First-principles data

Task: estimate the PBEsol on r²SCAN geometries result for Li on Cu's site at the top of the slip by 1/6[11-2] on (111) in Cu (space group Fm-3m) (remark: not checked against measurements).
Answer: segregation energy (on the site nearest the fault plane, negative if bound) -0.034 eV

Q: What does r2SCAN meta-GGA give for N on Se's site at the intrinsic stacking fault on (111) in ZnSe (space group F-43m) (charge -1) (remark: not checked against measurements)?
A: The segregation energy (on the site nearest the fault plane, negative if bound, from the side of the polar fault on which the guest's energy is lower) is 0.040 eV and the segregation energy (on the lowest site near the fault, negative if bound, from the side of the polar fault on which the guest's energy is lower) is 0.013 eV.

Q: What does RPBE on rescaled rev-vdW-DF2 geometries give for N_Co in CoSi(100) (Co/Si-terminated, site depth 0.1 Å) (N relaxes off the site) (remark: the same calculation in rev-vdW-DF2 missed its lab check on pure metals)?
A: The segregation energy (from the like site 4.3 Å deep, negative if this site is favored) is -2.87 eV.

Task: estimate the PBEsol on r²SCAN geometries result for S on Ru's site at the top of the slip by 1/3[1-100] on (0001) in Ru (space group P63/mmc) (remark: not checked against measurements; the reference site may not be converged; a lower structure may be missing).
Answer: segregation energy (on the site nearest the fault plane, negative if bound) -0.871 eV

Q: What does PBEsol on r²SCAN geometries give for Sb on Ga's site at the I2 stacking fault on (0001) in GaN (space group P63mc) (charge 0) (remark: not checked against measurements; a lower structure may be missing)?
A: The segregation energy (on the site nearest the fault plane, negative if bound) is 0.018 eV and the segregation energy (on the lowest site near the fault, negative if bound) is -0.049 eV.

Task: estimate the r²SCAN (VASP) result for an interstitial oxygen atom at an extrinsic-type stacking fault lying in the (111) plane of Si (space group No. 227) (charge 0) (remark: not checked against measurements).
Answer: segregation energy (on the lowest site in or beside the fault, negative if bound) -0.030 eV

Q: What does r2SCAN meta-GGA give for Pt on Ti's site at the coherent twin boundary through the cations on (111) in TiN (space group Fm-3m) (remark: not checked against measurements; the reference site may not be converged; a lower structure may be missing)?
A: The segregation energy (on the site nearest the fault plane, negative if bound) is -0.971 eV and the change in the fault energy per 1% of sites (estimated for a dilute random solution) is -5.9 mJ/m².

Task: estimate the HSE06 on r²SCAN geometries result for carbon on a nitrogen site at an I1-type (0001) stacking fault in InN (space group No. 186) (charge -1) (remark: not checked against measurements).
Answer: segregation energy (on the site nearest the fault plane, negative if bound, from the side of the polar fault on which the guest's energy is lower) -0.015 eV